Computed values

The reaction O-H* + ZnEt2 → O-ZnEt* + C2H6 (first ligand exchange) on TiN(111), with a full layer of O in the places of the next N, and H on one O in three (0.93 nm² cell) was studied in r²SCAN+rVV10, where its d(H–C) at the TS (bond formed) equals 1.50 Å, its d(Zn–O) at the TS (bond formed) equals 2.51 Å, its TS bond length of the O–H bond that is cleaved equals 1.15 Å, its TS bond length of the Zn–C bond that is cleaved equals 2.09 Å and its lower bound on the imaginary vibrational wavenumber of the transition state equals 670 cm⁻¹.